Calculated properties

## fcc Ir(111) / 1 atomic plane of bcc Ta(110) / fcc Ir(111) junction, layers named in order from the bottom, domain matching 6:5:6 in surface cells, strain within 0.9%, close-packed rows offset in azimuth by 19° then 19° relative to the preceding layer, two leads crystallographically aligned
LAK + Landauer transport results
remark: the same calculation in r2SCAN missed its lab check on sharp joins of pure metals; an idealized interface
AR: 1.05 fΩ m²
electron reflection coefficient R (mean): 66.2 %
ballistic Landauer conductance per unit area: 0.6285 ×10¹⁵ S/m²

## (312) twin boundary in θ-CuAl2
PBEsol + Landauer transport results
remark: the same calculation in r2SCAN missed its lab check on pure metals' clean boundaries; may include another fault beside the boundary
AR: 0.711 fΩ m²
electron reflection coefficient R (mean): 41.4 %
ballistic Landauer conductance per unit area: 0.5822 ×10¹⁵ S/m²

## symmetric tilt boundary on the (10-14) plane of hcp rhenium, rotation axis [1-210]
PBEsol + SOC + Landauer transport results
remark: the same calculation in r2SCAN missed its lab check
AR: 1.22 fΩ m²
electron reflection coefficient R (mean): 55.4 %
ballistic Landauer conductance per unit area: 0.4548 ×10¹⁵ S/m²

## 49.1° [111] asymmetric tilt grain boundary (0 1 -1)/(-4 5 -1) in fcc Ir
LAK + Landauer transport results
remark: the same calculation in r2SCAN missed its lab check; a form of nearly equal energy has another resistance
AR: 0.603 fΩ m²
R̄ (incident from (0 1 -1) grain): 53.8 %
R̄ (incident from (-4 5 -1) grain): 55.1 %
ballistic Landauer conductance per unit area: 0.9023 ×10¹⁵ S/m²

## Σ33 (554)[1-10] symmetric tilt grain boundary in fcc Cu
r²SCAN + Landauer transport results
remark: this method missed its lab check
AR: 0.113 fΩ m²
electron reflection coefficient R (mean): 11.2 %
ballistic Landauer conductance per unit area: 0.9906 ×10¹⁵ S/m²

## Σ9(221)[1-10] symmetric tilt GB in fcc Rh
LAK + Landauer transport results
remark: the same calculation in r2SCAN missed its lab check
AR: 0.398 fΩ m²
electron reflection coefficient R (mean): 47.6 %
ballistic Landauer conductance per unit area: 1.195 ×10¹⁵ S/m²

## Σ29 (423)[11-2] symmetric tilt grain boundary in CsCl-type RhAl
LAK + Landauer transport results
remark: the same calculation in r2SCAN missed its lab check on pure metals' clean boundaries
AR: 3.09 fΩ m²
electron reflection coefficient R (mean): 55.8 %
ballistic Landauer conductance per unit area: 0.1805 ×10¹⁵ S/m²

## fcc Cu (bottom) / fcc Ir (top) interface on (111) planes, lowest-energy of 3 small configurations, bottom to top, 13:12 surface-cell matching, strain up to 1.7%, close-packed rows rotated 16° between crystals, ~50% of atoms randomly swapped between the two interface planes
LAK + Landauer transport results
remark: the same calculation in r2SCAN missed its lab check on sharp joins of pure metals; the mixing is imposed, and needn't be stable
AR: 0.812 fΩ m²
R̄ (incident from bottom Cu): 40.9 %
mean electron reflection probability for incidence from the upper Ir: 65.8 %
ballistic Landauer conductance per unit area: 0.6570 ×10¹⁵ S/m²

## bcc W(110)/C49 ZrSi2(001) interface, bottom-to-top order, 12:3 surface-cell match, maximum strain 2.2%, 17° twist between close-packed rows of successive crystals
r²SCAN + Landauer transport results
remark: this method missed its lab check on sharp joins of pure metals; an idealized interface; may not be converged
AR: 3.73 fΩ m²
R̄ (incident from bottom W): 78.4 %
R̄ for electrons incident from the upper ZrSi2: 53.8 %
ballistic Landauer conductance per unit area: 0.1772 ×10¹⁵ S/m²

## the fcc Ir(111) / 2 atomic planes of hcp Ti(0001) / fcc Ir(111) junction, listed from the bottom up, matched at 16:13:16 surface cells, strained by up to 1.8%, each crystal's close-packed rows turned from the last one's by 14° then 14°, the two leads aligned
r²SCAN + Landauer transport results
remark: this method missed its lab check on sharp joins of pure metals; an idealized interface; a layer is distorted or partly rebuilt; a lower structure may exist
AR: 1.87 fΩ m²
electron reflection coefficient R (mean): 78.0 %
ballistic Landauer conductance per unit area: 0.4173 ×10¹⁵ S/m²

## Σ29 (423)[11-2] symmetric tilt grain boundary in fcc Al
LAK + Landauer transport results
remark: the same calculation in r2SCAN missed its lab check
AR: 0.449 fΩ m²
electron reflection coefficient R (mean): 38.1 %
ballistic Landauer conductance per unit area: 0.8473 ×10¹⁵ S/m²

## Σ21 (4-21)[11-2] symmetric tilt grain boundary in fcc Au
PBEsol + Landauer transport results
remark: the same calculation in r2SCAN missed its lab check
AR: 0.263 fΩ m²
electron reflection coefficient R (mean): 18.9 %
ballistic Landauer conductance per unit area: 0.7167 ×10¹⁵ S/m²